First-principles data

With ωB97M-V//ωB97X-D3(BJ), we obtain for the gas-phase dissociative ionization e⁻ + Ni(vtms)(CO)3 → Ni(vtms)(CO)2 + CO⁺ + 2 e⁻ (vtms: vinyltrimethylsilane) (remark: not checked against measurements) a thermodynamic energy threshold E_thr at 0 K of 14.77 eV.

Calculations on an As dangling bond (backed by two Ga and one In) with O in place of the As near the interface of Al2O3 on In0.5Ga0.5As(110) (1.0 Å inside In₀.₅Ga₀.₅As from its lower (110) interface with Al₂O₃ (interface 2)) with TASK (remark: one site in one model; the defect moves or rebonds away from this site; a nearby site is lower; a lower state of another sort isn't counted; includes a wider rearrangement of the stack; the same calculation in HSE06 missed its lab check) yield an energy of the 0/-2 transition level relative to the valence-band edge of In₀.₅Ga₀.₅As of 0.17 eV.

Calculations on the point defect Sn_{Si} in orthorhombic Si₂CN₄ (Aea2) with r²SCAN yield a nearest-neighbor Sn-N distance (charge state 0) of 1.99 Å, a distance of the Sn atom from the lattice site, charge 0 of 0.27 Å, a nearest-neighbor Sn-N distance (charge state -2) of 2.19 Å and a distance of the Sn atom from the lattice site, charge -2 of 0.81 Å.

Calculations on Mg_6 cluster on the clean TiC(100) surface (lowest-energy geometry found, no chemical reaction with the support) with r2SCAN+rVV10 (remark: this method missed its lab check; a larger cell may hold a lower, longer shape) yield a −E_form per atom of the adsorbed cluster, relative to isolated adatoms (positive = stable) of 0.57 eV, a dissociation energy for loss of one atom as an isolated adatom of 0.89 eV, an energy per metal atom referenced to the bulk phase of the metal of 0.08 eV, an average binding energy per atom of the supported cluster, free-atom reference (positive = bound) of 1.74 eV, a ΔE of fission into supported clusters of size 4 and 2 of 1.00 eV and a ΔE of fission into supported clusters of size 3 and 3 of 1.11 eV.

Calculations on dissociative loss of acac from Al(acac)I2* to AlI₂* and acac* on the Al-terminated Ni₂Al₃(101̄1) face (acac: acetylacetonate) with r2SCAN+rVV10//rev-vdW-DF2 (remark: the same calculation in rev-vdW-DF2 missed its lab check; DFT didn't follow the whole path) yield an energy barrier for the surface reaction from the adsorbed initial state of 0.85 eV and an apparent activation energy relative to the gas-phase reactant of -2.25 eV.

Calculations on V on Ga's site in β-Ga2O3 (C2/m) (octahedral Ga site, charge +2, no free-carrier scattering, 1e20 defects/cm³, averaged over directions) with PBEsol (partly with r2SCAN force constants) + T-matrix and Boltzmann transport (remark: the same calculation in r2SCAN missed its lab check on dopants that give free carriers; the defect's scattering is probably a little low; the change in the bonds probably reaches beyond the atoms calculated; probably a little high, from the phonon mesh) yield a decrease in the lattice contribution to the thermal conductivity at room temperature of 20 % and a defect-induced thermal resistivity at room temperature of 15 m K/kW.

Calculations on the gas-phase dissociative ionization e⁻ + FeCpEt(CO)2 → FeCpEt(CO) + CO⁺ + 2 e⁻ with B2GP-PLYP-D3(BJ)//ωB97X-D3(BJ) (remark: not checked against measurements; a ground state's spin is unsure) yield a thermodynamic energy threshold E_thr at 0 K of 15.73 eV.

Calculations on the recoil ejection of Br from the surface of initially clean Al(110) surface with Br at a coverage of 2.2 × 10¹⁴ cm⁻² (outermost Br atom with 1 Br-Al bond to the surface, recoil along the outward surface normal, 0.90 nm² cell, 0 K) with r2SCAN molecular dynamics (remark: this method missed its lab check on differences between elements' cohesive energies) yield a critical recoil energy for the Br to be ejected as BrAl of 3.30 eV.

With r²SCAN, we obtain for an Al vacancy near the interface of a SiO₂ layer on the polar faces of Al₀.₂₅Ga₀.₇₅N (3.9 Å into Al₀.₂₅Ga₀.₇₅N from interface 2, N-face Al₀.₂₅Ga₀.₇₅N (0001̄) / SiO₂, 4-fold N coordination) (remark: one site in one model; a metastable level in HSE06; not converged with the cell's size; the same calculation in HSE06 missed its lab check) an energy of the -1/-2 transition level relative to the valence-band edge of Al₀.₂₅Ga₀.₇₅N of 1.14 eV.

With RPBE//r2SCAN+rVV10, we obtain for the reaction Si2H6(g) → SiH3* + SiH3* (dissociative adsorption; SiH3 goes to the In atom and SiH3 to the P atom) at two bonded surface atoms (bare In and bare P) on clean InP(110) (1.47 nm² cell) (remark: not checked against measurements) a binding energy of the reactant to the surface (negative if bound) of 0.20 eV and a final-state energy referenced to the separated reactants of -0.33 eV.

With PBEsol ΔSCF on r2SCAN+rVV10 geometries, we obtain for a surface Co atom (bonded to 9 Co, and to N of the adsorbate; 0.3 Å above the adsorbate-free surface's top heavy atom) beside intact adsorbed NEt3 on clean Co(0001) surface (adsorbed at an areal density of 1.19/nm²) (remark: its lab check passed, but had no case like this; its calibration, in a metal, may not carry over; about the mean of a spin-split line) an EB(Co 2p3/2) (EF = 0, calibrated to one experimental line) of 778.15 eV.

With rev-vdW-DF2, we obtain for the dissociation of adsorbed Si₂Cl₆ into adsorbed SiCl₂SiCl₃ and Cl on the Co/Si-terminated CoSi₂(110) surface (remark: not checked against measurements) a ΔE of reaction with adsorbates at infinite separation of -1.22 eV.

With HSE06 ΔSCF on r2SCAN+rVV10 geometries, we obtain for a C atom (in C2H6In; bonded to 3 H and In, and to Al of the surface) of reacted InMe3 (split into C2H6In (on Al and F) and CH3 (on Al)) on AlN(0001) with 75% F coverage relative to the top-layer Al sites (adsorbed at an areal density of 1.00/nm²) (remark: its lab check passed, but had no case like this; the slab has an unscreened polarization field; the slab's own field lowers the top's lines by roughly 0.55 eV against the substrate's; other products may be lower) a C 1s BE (vs. E_vac of the adsorbate-free surface, one-point calibration to experiment) of 290.56 eV.

Calculations on the reaction O-BCl2* + H2O → O-BCl(OH)* + HCl (co-reactant's ligand exchange; following O-H* + BCl3 → O-BCl2* + HCl; the grafted B is bonded to two O of the surface) on hydroxylated monoclinic HfO2(-111), with 2.3 terminal OH and 2.3 bridging OH per nm² (1.31 nm² cell) with transition-state theory on rev-vdW-DF2//r2SCAN+rVV10 (remark: r2SCAN+rVV10 missed its lab check on barriers; the barrier may be largely the molecule's release from another site; the reference surface relaxed to a lower form) yield a decadic logarithm of the rate of passage over the barrier (s⁻¹ per empty site) starting from gas at 1 Torr and 300 °C of -1.4, a decadic logarithm of the rate of passage over the barrier (s⁻¹ per empty site) starting from gas at 1 Torr and 400 °C of -0.7, a lg(k/s⁻¹) for passage over the barrier from the adsorbed state at 100 °C of -7.5, a lg(k/s⁻¹) for passage over the barrier from the adsorbed state at 200 °C of -3.0, a lg(k/s⁻¹) for passage over the barrier from the adsorbed state at 300 °C of -0.1 and a lg(k/s⁻¹) for passage over the barrier from the adsorbed state at 400 °C of 2.0.

Calculations on a nearest-neighbor O_{C}–Al_{C} pair in cubic diamond (C) (charge -2, spin 1/2, about C1 symmetry, nucleus: Al with 1 O at 1.64 Å and 4 C at 1.81 to 2.21 Å, part of the defect, 2.5 Å from the atom with the most spin) with r2SCAN on HSE06 geometries (remark: the isotropic part lacks core polarization) yield an isotropic hyperfine parameter a for ²⁷Al of -8.64 MHz and a ²⁷Al dipolar hyperfine coupling b (A∥ = a_iso + 2b) of 1.33 MHz.

Calculations on vacancy-mediated migration of Sc in hexagonal NbSi₂ (P6₂22) (substitutional on the Nb site, paired with V_Nb) with r²SCAN yield a Q_Bader(Sc), lowest-energy state of 1.41 e, a Sc magnetic moment in the lowest-energy configuration of 0 Bohr magnetons, a relaxation volume Ω_rel of the lowest-energy state of -0.4 Å^3, a shortest Sc–Si interatomic distance in the most stable configuration of 2.64 Å and a shortest Sc–Nb interatomic distance in the most stable configuration of 3.22 Å.

With ωB97M-V/SMD//B3LYP-D4 with no outer waters, we obtain for the aqueous conversion of [Mn(C3H2O4)(H2O)4]⁺ (octahedral, quintet, ligand bound by 2 carboxyl O) to [Mn(C3H3O4)(OH)(H2O)4]⁺ (octahedral, quintet, ligand bound by 1 carboxyl O, protonated at carboxyl O) (balanced by liquid water; ligand, in any protonation state: malonate) (remark: not checked against measurements) a standard free energy change ΔG° at 25 °C of 23.8 kJ mol⁻¹.

Calculations on Mg at the Σ9 (221)[1-10] symmetric tilt grain boundary in fcc Ir (substituting for Ir, 4.51 solute atoms per nm²) with r²SCAN yield a nearest-neighbour Mg–Ir spacing (minimum) of 2.64 Å, a d_min(Mg-Mg) of 2.72 Å, a Bader charge of the Mg solute of 1.63 e and an additional expansion perpendicular to the boundary plane vs. the clean boundary of 0.01 Å.

Calculations on Cr on Mg's site in MgZnSe2 (P-4m2) (an ordered alloy, with the pure elements as reservoirs) with r2SCAN+rVV10 with HSE06 band edges (remark: not checked against measurements) yield a formation energy for EF in the middle of the band gap of 2.32 eV and a preferred defect charge q with the electron chemical potential at mid-gap of 0.00 e.

Calculations on a normal near-interfacial Ge-Ge bond in a nitrided-GeO₂-on-Ge structure ((001) orientation) (1.1 Å into the Ge from interface 2, at a site bonded to 3 Ge + 1 N, Fermi level at the VBM of Ge) with HISS (remark: one site in one model; not checked against measurements) yield a formation energy relative to the as-built neutral site at charge +2 of 1.06 eV and a formation energy relative to the as-built neutral site at charge 0 of 0.00 eV.

With r2SCAN on HSE06 geometries, we obtain for a nearest-neighbor Y_{Hf}–N_{O} pair in hafnon (HfSiO₄) (charge 0, spin 1, about Cs symmetry, nucleus: O with 1 Si at 1.63 Å and 2 Hf at 2.13 to 2.29 Å, 2.59 Å from the atom with the most spin, mean of 2 alike) (remark: in a test radical the isotropic part was over 25% off the all-electron value) an isotropic part of the ¹⁷O hyperfine tensor of -10.5 MHz and a ¹⁷O anisotropic hfi parameter (A∥ − a)/2 of -6.80 MHz.

With r2SCAN+rVV10, we obtain for a surface N atom (bonded to H and Si, and to Sn of the adsorbate; donating an H bond to N; level with the adsorbate-free surface's top heavy atom) beside the adsorbed product of the step N-H* + Sn(NMe2)4 → N-Sn(NMe2)3* + HNMe2 on (101) facet of SiO₂ in the α-cristobalite phase capped with 4.9 NH₂ per nm² (adsorbed at an areal density of 0.61/nm²) (remark: one of several forms of this termination; the surface is metastable, as it has a lower form; the product may have lower forms) a N-H bond distance of 1.03 Å, a N-Si bond distance of 1.70 Å, a distance from surface N to the bonded Sn atom of the adsorbate of 2.04 Å and a d(H···N) of the donated H-bond of 2.33 Å.

Calculations on the aqueous hydrolysis of the Si-O bond of the silicon cluster model SiH₂(SiH₃)-OH (associative mechanism, in pure water, 3 extra water molecules treated explicitly) with ωB97M-V/SMD//B3LYP-D4 (remark: this method missed its lab check) yield an electronic energy ΔE of the prereaction complex referenced to the free reactants of -28.5 kJ mol⁻¹, an electronic energy of TS1 (Si–O bond formation and 2 H transfers) relative to the separated reactants of 48.8 kJ mol⁻¹, an electronic energy of the adduct intermediate relative to the separated reactants of 45.1 kJ mol⁻¹, an electronic energy of the second transition state (Si–O bond breaking with 2 hydrogen transfers) with respect to the isolated reactants of 48.7 kJ mol⁻¹ and an electronic energy of the post-reaction complex with respect to the separated reactants of -29.2 kJ mol⁻¹.

With r²SCAN, we obtain for AlP (F-43m) at a substitutional Mg doping level of 7.6×10²⁰ cm⁻³ (Al-site dopant fraction x = 3.12%) (periodic dopants in charge state q = 0, undoped lattice parameters from r2SCAN, w/o SOC) (remark: not checked against measurements) a VBM position above EF of 0.107 eV and a height of the conduction-band minimum (CBM) above the Fermi energy of 2.006 eV.